The band of the antisymmetric stretch of H bonded to Ge and Si (one mode per cell) at the reacting site after the step SiH3* → SiH* + H2(g) (at two bonded surface atoms (Ge-SiH3 and Ge-H)) on otherwise H-covered Ge(110) (1.4 nm² cell) was studied in GGA-PBEsol (remark: not checked against measurements; the product may have lower forms), where its IR intensity per cell with the field normal to the surface equals 18 km/mol.